First-principles data

compound & system & method & d(Cu–O_ligand) [Å] & bond length R(Cu–OH) [Å] & minimum Cu–O(H2O) bond distance [Å] & length of the longest copper–water bond [Å] \\
\hline
uncharged aqueous species [Cu(NO3)(OH)(H2O)4] & octahedral, doublet, ligand bound by 1 O; ligand, in any protonation state: nitrate & B3LYP-D4/C-PCM with no outer waters & 2.049 & 1.889 & 2.092 & 2.417 \\